DFT results

Fe4As4SbP3 (Cm) / HSE06 (remark: doubtful: it includes the strain energy of another functional's geometry) / ΔH_f -0.02 eV atom⁻¹
rhombohedral NiPd2Co4 (#160) / PBEsol / ΔH_f 0.10 eV atom⁻¹